Simulation summary

Crystal	Case	Functional	max. O restoring force [eV/Å]	Height gained by the oxygen atom at the force maximum [Å]	Ejection angle from the surface normal as the O clears the surface [degrees]	Lateral kinetic energy of the O atom as it clears the surface [eV]	Kinetic energy of the substrate when O clears the surface [eV]	Greatest atomic displacement in the substrate at the instant the recoiling O escapes [Å]
clean Ru(0001) surface after addition of 4.0 O/nm²	recoil ejection of O from the surface, kick along the outward normal to the O atom, which has 3 O-Ru bonds to the surface and is outermost, 0.76 nm² cell at 0 K, one trajectory after a recoil of 6.472 eV	r2SCAN molecular dynamics	4.78	0.80	5	0.00	0.16	0.13
α-quartz SiO2(0001) with 9.7 F per nm²	recoil ejection of O from the surface, kick along the outward normal to the O atom, which has 2 O-Si bonds to the surface and lies 1.87 Å below the highest atom, 1.44 nm² cell at 0 K, one trajectory after a recoil of 12.62 eV	r2SCAN molecular dynamics	7.22	1.14	28	0.10	2.38	1.28
clean W(110) surface after addition of 7.1 O/nm²	recoil ejection of O from the surface, kick along the outward normal to the O atom, which has 3 O-W bonds to the surface and is outermost, 0.85 nm² cell at 0 K, one trajectory after a recoil of 7.773 eV	r2SCAN molecular dynamics	5.62	0.71	11	0.02	0.16	0.14
uncovered MgO(100) substrate	recoil ejection of O from the surface, kick along the outward normal to the O atom, which has 5 O-Mg bonds to the surface and is outermost, 1.41 nm² cell at 0 K, one trajectory after a recoil of 11.16 eV	r2SCAN molecular dynamics	4.50	1.61	0	0.00	0.53	0.36
initially bare TiN(100), then modified (N replaced by O: 8.4 per nm²)	recoil ejection of O from the surface, kick along the outward normal to the O atom, which has 5 O-Ti bonds to the surface and lies 0.18 Å below the highest atom, 0.71 nm² cell at 0 K, one trajectory after a recoil of 9.712 eV	r2SCAN molecular dynamics	3.99	1.79	0	0.00	0.27	0.24